Simulation summary

## chalcopyrite NaPN$_{2}$
DFT (PBEsol) results
second-order elastic constant C$_{33}$: 161.7 GPa
second-order elastic constant C$_{44}$: 116.0 GPa
Poisson's ratio (Hill): 0.237
speed of sound (longitudinal, polycrystalline): 8.885 km s⁻¹
polycrystalline transverse sound velocity: 5.213 km s⁻¹
Θ$_{D}$ (elastic): 777.2 K